Calculated properties

Si(100)-(2×1), with one OH and one H on each dimer, and every OH on the same side of the row, Cl atom (bonded to Si of the surface) of reacted PCl3 (split into Cl2P (on Si) and Cl (on Si)), coverage 0.85 per nm² by r2SCAN+rVV10 (remark: the surface is metastable, as it has a lower form; other products may be lower) → d(Cl–Si_surf) 2.10 angstrom, z − z(top heavy atom of the adsorbate-free surface) 0.1 angstrom
hydroxyl-terminated wurtzite ZnO(0001) with bridging OH at a surface density of 5.6 nm⁻², Cl atom (in ClH2Si; bonded to Si) of reacted SiH2Cl2 (split into ClH2Si (on O) and Cl (on Zn)), adsorption density 0.92 nm⁻² by r2SCAN+rVV10 (remark: the slab has an unscreened polarization field; other products may be lower) → d_Cl-Si 2.10 angstrom, z − z(top heavy atom of the adsorbate-free surface) 1.9 angstrom
bare Cu2O(111), Cl atom (in C3H7Cl2Si; bonded to Si) of reacted Si(nPr)Cl3 (split into C3H7Cl2Si (on Cu and O) and Cl (on Cu)), coverage 0.81 per nm² by r2SCAN+rVV10 (remark: another termination may be more stable; the surface is metastable, as it has a lower form; includes a rearrangement of the slab; other products may be lower) → d_Cl-Si 2.03 angstrom, z − z(top heavy atom of the adsorbate-free surface) 2.2 angstrom